DFT results

r2SCAN+D3(BJ) predicts that Cd4Al2PNO4 (space group Cm) has a hole effective mass (harmonic mean over directions) of 0.901 m0, a largest normal-mode wavenumber at the simulation cell's Brillouin-zone center of 756.2 cm^-1 and a mixing energy relative to Cd2AlNO2 and Cd2AlPO2 in the Cmc21 structure of 34.87 meV atom⁻¹.
r2SCAN0 gives HgCdSe2 (space group Cm) an atomic volume of 28.7 Å³/atom.
r2SCAN50+SOC predicts that VBiO5 (space group C2/c) ((001)-plane biaxial strain: +1.5%, cell clamped out of plane) has a calculated band gap of 5.10 eV.
r2SCAN meta-GGA predicts that Mg2Cd2ZnS5 (space group Imm2) has a lowest zone-centre optic mode frequency (negative when imaginary) of 44.68 cm^-1, a mean κ_lat (T = 300 K) of 9.044 W m⁻¹ K⁻¹ and an average lattice thermal conductivity of the isotopically pure crystal at 300 K of 9.328 W m⁻¹ K⁻¹.
HSE06 hybrid DFT gives Ca2LiO2Br (space group R-3m) a calculated band gap of 4.63 eV.
r2SCAN meta-GGA gives SrBiAsO6 (space group P312) an ε(0) of 11.0.
MACE-MPA-0 (machine-learned potential) predicts that KLaTi2O6 (space group C2/m) has an incompressibility of 91 GPa.
DFT (PBEsol) predicts that PdSeO4 (space group C2/c) (on the lattice of PdSO4) has a mean nearest-neighbour (NN) spacing of 1.728 angstrom and a mean Se-site bond distance (CN = 4) of 1.677 angstrom.
r2SCAN0 predicts that Ga2SeS (space group R3m) (+2% (0001) biaxial strain) has a calculated Eg^dir of 2.617 eV.
rVV10 gives PdSe2Br2Cl4 (space group P-1) (external pressure of 2 GPa) a calculated band gap of 1.06 eV.
LDA (VWN) predicts that Ga2AlAs3 (space group P3m1) has a calculated Eg^dir of 0.563 eV.
MACE-MPA-0 (machine-learned potential) predicts that Ag2TlBSe4 (space group I-4) has a G_Hill of 11.98 GPa, an E_VRH of 33.26 GPa, an elastic stiffness coefficient c11 of 61.69 GPa, an elastic stiffness coefficient c12 of 44.50 GPa, an elastic stiffness coefficient c13 of 43.13 GPa and an elastic stiffness coefficient c33 of 60.34 GPa.
optB88-vdW predicts that LaAgCdSb2 (space group P3m1) has a ΔEf of -0.50 eV per atom.
DFT (PBEsol) gives Fr2In2I3Br (space group Pm) (remark: doubtful) a hole effective mass (harmonic mean over directions) of 0.961 m0.
HSE06 hybrid DFT gives stannic sulfide (SnS2) (space group Fd-3m) (under uniaxial strain of -3.6% in the [001] direction) a calculated Eg^dir of 2.013 eV, an E(ε) − E(0) of 4.923 meV atom⁻¹ and an axial stress under uniaxial loading (tensile positive) of -1.796 GPa. In the lab, unstrained SnS2 (CdI2 type (C6), P-3m1) shows a smallest direct gap of 2.88 eV (direct transition, optical absorption).
r2SCAN meta-GGA predicts that LaLuCo2Si2 (space group Imma) has an atomic volume of 18.5 Å³/atom.